Calculated properties

Crystal  Space group  Case  Functional  Adsorption energy of atomic oxygen at the GGA-RPBE level [eV]
Os4TlSb12  Im-3  (100) surface, slab: large  RPBE  0.64